Calculated properties

crystal & space group & theory & remark & result \\
\hline
AlCo$_{3}$O$_{6}$ & C2/m, no. 12 & HSE06 & - & sizes of the largest moments within atomic spheres (Co) 2.85 μB; sizes of the largest moments within atomic spheres (O) 0.39 μB \\
Cl$_{2}$F$_{8}$Na & C2/c, no. 15 & HSE06 & - & sizes of the largest moments within atomic spheres (Cl) 0.14 μB \\
Cl$_{6}$KSnTi & C2/c, no. 15 & HSE06 & - & sizes of the largest moments within atomic spheres (Ti) 0.83 μB \\
double perovskite MnNiO$_{6}$Sm$_{2}$ & - & HSE06 & 4f moments left out & sizes of the largest moments within atomic spheres (Mn) 2.71 μB; sizes of the largest moments within atomic spheres (Ni) 1.67 μB \\